Crystal  Symmetry  Case  Theory  Result
La2Zn2SbAsO2  #99  calculated at 300 K  r2SCAN meta-GGA  median velocity of phonons carrying heat along the best-conducting direction 1.8 km/s; median lifetime of phonons carrying heat along the best-conducting direction 9.3 ps
GeP2S6  #146  calculated at 300 K  r²SCAN+rVV10  median velocity of phonons carrying heat along the best-conducting direction 3.0 km/s; median lifetime of phonons carrying heat along the best-conducting direction 19 ps
WO2F2  Cmcm  at 600 K  r²SCAN+rVV10  median heat-carrier speed in the least thermally conductive direction 1.3 km/s; median phonon scattering time for heat-carrying modes in the direction of poorest heat conduction 2.1 ps
high-pressure clinoenstatite (magnesium metasilicate)  -  calculated at 300 K  r2SCAN meta-GGA  median heat-carrier speed in the least thermally conductive direction 2.9 km/s; median phonon scattering time for heat-carrying modes in the direction of poorest heat conduction 4.9 ps